Calculated properties

At the r2SCAN+rVV10 level, the reaction As-As + HF → As-F + H-As of one molecule with one As-As bond in a-As2Se3 (single 2.55 Å As–As bond, a low-TS choice, attacked As linked to 2 Se and 1 As, leaving As linked to 2 Se and 1 As at angles of 101° and 103° to the bond) (remark: this method missed its lab check on reaction energies; a learned potential made the glass) shows a free energy of reaction (each gas at 1 bar, 25 °C) of 0.46 eV, a free energy of reaction (each gas at 1 bar, 400 °C) of 0.98 eV and a free energy of reaction (each gas at 1 bar, 900 °C) of 1.64 eV.
At the r2SCAN+rVV10 level, the reaction Si-Si + CH3OH → Si-OCH3 + H-Si of one molecule with one Si-Si bond in hydrogenated amorphous silicon, with 10% H (modelled as H12Si108) (at one 2.47 Å bond picked for a low transition state, with the attacked Si bonded to 4 Si, and the leaving Si to 4 Si at angles of 102°, 104° and 135° to the bond, in the product) (remark: a learned potential made the glass) shows a distance from the attacked Si to the leaving Si of 3.31 Å, a distance from the attacked Si to the molecule's O of 1.69 Å, a distance from the molecule's O to the transferred H of 2.36 Å and a distance from the leaving Si to the transferred H of 1.50 Å.
At the r²SCAN level, an O atom (bonded to 2 In, 1 Ga and 1 Zn; 2.68 Å from the defect) at an O vacancy (charge 0; the missing O was bonded to 2 In and 1 Ga; nearest metals Zn at 1.5 Å, Ga at 1.8 Å, In at 2.2 Å, In at 2.4 Å and In at 3.7 Å) in a-InGaZnO (In:Ga:Zn = 1:2:1) (remark: not checked against measurements; a learned potential made the glass; with the core hole its sign may differ) shows an initial-state O 1s binding-energy shift (relative to its element's mean in the defect-free film) of -0.27 eV and an initial-state O 1s binding-energy shift (relative to the same atom without the defect) of 0.18 eV.
At the HSE level, a defect pair of a S-for-As substitution and a Ga monovacancy in zinc blende GaAs (most stable geometry for each charge state) (remark: it may have changed its form) shows a change in formation energy at -2% biaxial strain in the (001) plane in the most favourable orientation (charge -1, Fermi level at the valence band top) of -368 meV.
At the r2SCAN on HSE06 geometries level, a defect pair of a Nb-for-Zr substitution and an O self-interstitial in monoclinic ZrO2 [P21/c] (charge -2, spin 1/2, about C1 symmetry, nucleus: Zr with 7 O at 2.05 to 2.38 Å, 3.42 Å from the atom with the most spin) (remark: not checked against measurements) shows a quadrupole coupling eQVzz/h of ⁹¹Zr of -31.9 MHz.
According to r2SCAN on HSE06 geometries, Cr on Si's site in zinc-blende SiGe [F-43m] (an ordered alloy, charge 0, spin 1, about Td symmetry, nucleus: Si with 4 Ge at 2.40 Å, 5.53 Å from the atom with the most spin, mean of 6 alike) (remark: may be spin-contaminated; the isotropic part lacks core polarization) has an isotropic ²⁹Si hyperfine coupling a of -0.29 MHz and an axial ²⁹Si hyperfine coupling b (A∥ = a + 2b) of -0.16 MHz.
At the GGA-PBEsol level, the band of the scissor of CH2 bonded to C and Zn (one mode per cell) at the reacting site after the step O-SiMe3* + ZnEt2 → O-ZnEt* + SiMe3Et (earlier: SiMe3(NMe2) binds at O-H and loses NMe2 as HNMe2) on low-cristobalite SiO2(101) (single-silanol coverage: 4.9 nm⁻²) (1.6 nm² per periodic cell) (remark: not checked against measurements; the product may have lower forms; rough, from few k-points) shows an infrared intensity (per cell, summed over both in-plane directions) of 1.1 km/mol.
At the r2SCAN-D4/SMD//B3LYP-D4 level, the breaking of the Si-O bond in a cluster model of SiO2, Si(OH)2F-OSiH3, on reaction with H3PO4 in the aqueous phase (extra explicit waters: 2, etchant: 1 M, mechanism: associative) (remark: this method missed its lab check) shows a Gibbs energy barrier at 25 °C (largest rise from the reactants or any minimum reached first) of 47.9 kJ/mol and a log10 of the Eyring rate per bond in s⁻¹ (25 °C, 1 mol/L of etchant) of 4.4.
According to r2SCAN+rVV10, MoCl5 on an otherwise clean Ta(110) surface (0.81 intact molecules per nm²) (remark: at best metastable, as a reacted form is lower in r2SCAN+rVV10) has a deformation energy of the surface of 0.37 eV, a deformation energy of the adsorbate of 3.11 eV, an interaction energy of the deformed adsorbate and surface of -12.35 eV, a nonlocal dispersion term of the adsorption energy of -0.92 eV, a zero-point energy change on adsorption of 0.02 eV and a highest harmonic wavenumber of the adsorbate of 352 cm-1.
At the HSE level, a defect pair of a La-for-Hf substitution and a W-for-Hf substitution in monoclinic HfO2 [P21/c] (most stable geometry for each charge state) (remark: the supercell may bias an open shell's anisotropy; not checked against measurements) shows a transition level above the valence band top at a hydrostatic volume change of -1.5% (+1/0) of 3.112 eV, a transition level above the valence band top at a hydrostatic volume change of +1.5% (+1/0) of 3.123 eV, a transition level above the valence band top at +2% biaxial strain in the (001) plane (+1/0) of 3.089 eV, a transition level above the valence band top at -1% strain under uniaxial stress along [100] (+1/0) of 3.136 eV and a transition level above the valence band top at +1% strain under uniaxial stress along [100] (+1/0) of 3.074 eV.
At the CCSD(T) with measured sublimation enthalpies level, the reaction WO2Cl2(g) + 3/8 (CH3)2NNH2(g) → W(s) + 3/4 CO2(g) + 3/8 N2(g) + 2 HCl(g) + 1/2 H2O(g) shows a reaction enthalpy at 298 K of 0.86 eV.
According to r²SCAN, a Li-for-Al substitution in intermetallic RhAl [Pm-3m] has a Bader charge of Li of 0.84 e, a magnetic moment of Li of 0 μB, a relaxation volume of -2.7 Å³, a shortest Li-Rh distance of 2.61 Å and a shortest Li-Al distance of 2.94 Å.
According to finite-field PBEsol, those unreacted N-H bonds that were held in place (23 per cell) around the step N-H* + B2H6 → N-B2H5* + H2 on β-Si3N4(0001) surface terminated with 6.0 NH2 and 6.0 NH per nm² (1.5 nm² per periodic cell) (remark: not checked against measurements; the product may have lower forms; each bond is taken as a local mode) has a summed infrared intensity of their stretches (after the step, field normal to the surface) of 190 km/mol.
At the RPBE level, Ti2AlC (titanium aluminum carbide) [P63/mmc] (MAX phase, [2-1-10] uniaxial tension, transverse stresses relaxed) (remark: the same calculation in r2SCAN missed its lab check) shows an ideal tensile strength (first peak of the true stress) of 29.8 GPa.
According to RPBE-D3//r2SCAN+rVV10, ZrCl4/fluorinated hexagonal La2O3(0001), 15.0 nm⁻² F (0.83 intact molecules per nm²) (remark: not checked against measurements; one of several forms of this termination; the surface is metastable, as it has a lower form; a bond of the surface opens) has an adsorption energy (negative if bound) of -1.16 eV.
At the r²SCAN level, Mg on Ga's site next to S on O's site in β-Ga2O3 [C2/m] (charge +3, on the O site with 3 Ga at 1.84 to 1.94 Å and the Ga site with 6 O at 1.94 to 2.07 Å) (remark: such values missed their lab check, which had only other elements) shows an initial-state Ga 2p binding-energy shift from the perfect crystal (one atom 2.8 Å from the defect's centre) of 1.26 eV, an initial-state Ga 2p binding-energy shift from the perfect crystal (one atom 2.9 Å from the defect's centre) of 1.66 eV, an initial-state Ga 2p binding-energy shift from the perfect crystal (one atom 3.1 Å from the defect's centre) of 1.40 eV, an initial-state Ga 2p binding-energy shift from the perfect crystal (one atom 3.3 Å from the defect's centre) of 1.42 eV, an initial-state Ga 2p binding-energy shift from the perfect crystal (one atom 4.1 Å from the defect's centre) of 1.30 eV and an initial-state Ga 2p binding-energy shift from the perfect crystal (one atom 4.6 Å from the defect's centre) of 1.33 eV.
At the BEEF-vdW on rev-vdW-DF2 geometries level, an ordered monolayer of the carboxylic acid C12H24O2 (R-COOH → RCOO* + ½ H2, R = undecyl) on (111) face of bare iridium (surface density 3.93 molecules per nm², 1 in each cell) (remark: not checked against measurements) shows a work function of the uncoated surface of 5.71 eV.
At the TASK on r2SCAN geometries level, the 4H polytype of SiC (P6₃mc) with vanadium substituted for 2.78% of its carbon atoms (1.3×10²¹ dopants per cm³) (periodic array of neutral dopants, hexagonal site beside 4 Si, at the undoped r2SCAN lattice, site symmetry m, no SOC) (remark: not checked against measurements; another form is close in energy, and other methods may prefer it) shows a computed mean energy of the fourth-lowest majority-spin impurity band in the gap (above the valence band edge) of 1.74 eV, a computed bottom of the fourth-lowest majority-spin impurity band in the gap (above the valence band edge) of 1.65 eV, a computed top of the fourth-lowest majority-spin impurity band in the gap (above the valence band edge) of 1.81 eV, a filling of the fourth-lowest majority-spin impurity band in the gap of 100 %, a share on V of the fourth-lowest majority-spin impurity band in the gap of 70 % and a share on V's neighbors of the fourth-lowest majority-spin impurity band in the gap of 8.0 %.
At the RPBE//rev-vdW-DF2 level, the reaction Ni(iPr-dad)2* → Ni(iPr-dad)* + iPr-dad* on Al-terminated NiAl(100) (iPr-dad: 1,4-diisopropyl-1,4-diazabutadiene) (remark: the path may rise further; only an estimate, as no saddle converged) shows an activation barrier from the adsorbed reactant of 0.17 eV and an energy of the transition state relative to the gas-phase reactant of 0.17 eV.
According to GGA-PBEsol, the band of the Co-C stretch of C bonded to Co, O and three Ru (one mode per cell) at the reacting site after the step CoCp(CO)2 → Co(C5H5)(CO)* + CO* on clean (0001) surface of ruthenium (1.0 nm² per periodic cell) (remark: not checked against measurements; the product may have lower forms) has an infrared intensity (per cell, field normal to the surface) of 9.9 km/mol.
According to HSE06 on r2SCAN geometries, an O atom (bonded to 2 In and 2 Zn at 1.92 to 2.50 Å) in amorphous indium-zinc oxide (2:1 In:Zn) (quenched structure 5, no defects) (remark: such values missed their lab check; a learned potential made the glass) has a quadrupole coupling C_Q of ¹⁷O of -2.52 MHz.
According to transition-state theory on PBEsol, an isolated P adatom on Rh(110) (remark: the same calculation in r2SCAN+rVV10 missed its lab check on barriers) has a rate per path of hopping in the second easiest direction (25 °C) of 9.3e-10 s⁻¹, a rate per path of hopping in the second easiest direction (100 °C) of 1.9e-05 s⁻¹, a rate per path of hopping in the second easiest direction (250 °C) of 1.5 s⁻¹ and a rate per path of hopping in the second easiest direction (400 °C) of 800 s⁻¹.
At the HISS level, N_O with added H near the a-HfO2/a-In2O3 interface (within non-crystalline In2O3, 2.3 Å from interface no. 1) (remark: one site in one model; a metastable level in HSE06; the glass itself may hold the carrier; the passivant doesn't stay bonded at the defect; its depth differs with its charge; the same calculation in HSE06 missed its lab check) shows a transition level above valence band of amorphous In2O3 (+1/0) of 2.14 eV.
At the HISS level, a defect pair of a N-for-O substitution and an O monovacancy in sapphire (Al2O3) (total magnetization (μB): 0 for q = +3, 1 for q = +2, metastable minimum for q = +2) (remark: it has rearranged away from the named sites) shows a mass-weighted displacement ΔQ between the charge states (+3/+2) of 6.18 amu^½ Å and a largest displacement of an atom between the charge states (+3/+2) of 1.36 Å.